dielectric-dependent r2SCAN hybrid on r2SCAN geometries run on Si (Fd-3m), substitutional Mn on the Si site at the 90° Shockley partial dislocation, Burgers vector 1/6⟨112⟩, line along ⟨110⟩, glide plane (111), core structure: glide set, with the double-period reconstruction, one defect per 15.4 Å of line (remark: the same calculation in r2SCAN missed its lab check) finished: binding energy to the dislocation (positive if they attract, Fermi level at mid-gap, charge -1 at the core and 0 in the bulk) = 1.15 eV
HISS + one-dimensional multiphonon theory with HSE06 coupling run on monoclinic HfO2, Mg-H pair (Mg_Hf–H_i), spin magnetic moments of 1 and 0 μB in charge states -2 and -3, respectively, metastable in charge state -2 (remark: one charge is never the lowest (negative U); the pair isn't bound at some charges; one vibration describes it poorly; the carrier changes its orbital on the way; such values missed their lab check badly, and real capture can be far faster) finished: direct multiphonon capture cross-section at 300 K (electron capture at charge -2) = 3.6e-22 cm²